Simulation summary

Compound; Case; Method; Remark; Peak force opposing HfF₄ ejection [eV/Å]; HfF₄ height relative to its initial position at maximum force [Å]; Polar ejection angle θ of HfF₄ at the moment of escape [°]; E_∥ of HfF₄ as it clears the surface [eV]; Rovibrational kinetic energy of HfF₄ as it clears the surface [eV]; E_kin of the slab at the instant the ejected HfF₄ clears the surface [eV]
reconstructed bare monoclinic HfO₂(001) with O then replaced by 2 F at 11.4 per nm²; recoil ejection of HfF4 from the surface, Hf at z_top − 1.22 Å (z_top = highest atom), HfF₄ kicked as one unit along the outward normal with its shared ligands, bonded to the surface via 2 Hf-O, 1 Hf-F and 4 F-Hf, A = 1.06 nm², T = 0 K, 19.1 eV recoil, single trajectory; r2SCAN molecular dynamics; may be off, as the trajectory didn't conserve energy well; 7.70; 0.63; 28; 0.44; 0.87; 2.55